DFT results

monoclinic La4O4Te3I4 (P2) was studied in r²SCAN+rVV10, where its E_f equals -2.43 eV per atom. Within r2SCAN, Ti4H5 (P-43m) is found to have a crystallographic density D_x of 3.99 g cm⁻³, an energy relative to competing phases of 32 meV/atom, a cohesive energy of the solid of 3.81 eV per atom and a DOS at the Fermi level of 0.56 per eV per atom. orthorhombic Li3Al3Se4S2 (Fdd2) was studied in r²SCANh, where its net magnetic moment μ equals 0.00 μB/atom. Within r²SCAN+rVV10, rhombohedral Hf5Sn2Se12 (R-3m) is found to have a crystallographic density D_x of 6.88 g cm⁻³, an energy relative to competing phases of 27 meV/atom and a cohesive energy of the solid of 5.12 eV per atom. Within r2SCAN, orthorhombic CuFeO(PO4) (Pnma) is found to have a crystallographic density D_x of 4.41 g cm⁻³, an energy relative to competing phases of -15 meV/atom and a cohesive energy of the solid of 5.06 eV per atom. Within PBE0, orthorhombic PbSbF5 (Amm2) is found to have an atomic volume of 16.6 Å^3/atom. Within PBE, CrB-type TaB is found to have an E_f of -0.82 eV per atom. Within r²SCAN+rVV10, tetragonal Tl2VO3 (I4mm) is found to have an atomic volume of 17.2 Å^3/atom.